First-principles data

the aqueous equilibrium [Ru(H2O)6]²⁺ + SO4²⁻ ⇌ [Ru(SO4)(H2O)5] + H2O, ligand, in any protonation state: sulfate / LC-ωPBE-D3(BJ)/SMD//B3LYP-D4 with no outer waters (remark: the same calculation in ωB97M-V/SMD missed its lab check; the method's mean absolute error on like measurements is 8.8 log units; a structure keeps a stray imaginary mode) / decadic logarithm of the complexation constant at 25 °C 11.6
the aqueous equilibrium [Zn(H2O)6]²⁺ + C4H4O5²⁻ ⇌ [Zn(C4H4O5)(H2O)5] + H2O, ligand, in any protonation state: L-malate / ωB97M-V/SMD//B3LYP-D4 with 12 explicit outer waters (remark: this method missed its lab check; the method's mean absolute error on like measurements is 1.8 log units) / decadic logarithm of the complexation constant at 25 °C 7.1 / standard Gibbs free energy of reaction at 25 °C -40.3 kJ mol⁻¹
[Ru(H2O)6]³⁺ + C7H5N2⁻ ⇌ [Ru(C7H6N2)(OH)(H2O)4]²⁺ + H2O in water, ligand, in any protonation state: benzimidazole / ωB97M-V/C-PCM//B3LYP-D4 with no outer waters (remark: the same calculation in ωB97M-V/SMD missed its lab check) / decadic logarithm of the complexation constant at 25 °C 42.6
[Ga(H2O)6]³⁺ + CN⁻ ⇌ [Ga(CN)(H2O)5]²⁺ + H2O in water, ligand, in any protonation state: cyanide / r²SCAN-D4/SMD//B3LYP-D4 with 12 explicit outer waters (remark: the same calculation in ωB97M-V/SMD missed its lab check; the method's mean absolute error on like measurements is 1.9 log units) / decadic logarithm of the complexation constant at 25 °C 7.0